W2MoCrN4 [P-3m1], -1% uniaxial deformation along [0001] by r2SCAN (remark: doubtful) => theoretical band gap 0.00 eV